DFT results

crystal, symmetry, system, theory, formation energy [eV]
AlPSSe3, P1, "Se_S^0 center, 36-atom cell, from the pure elements", DFT-HSE06, 0.26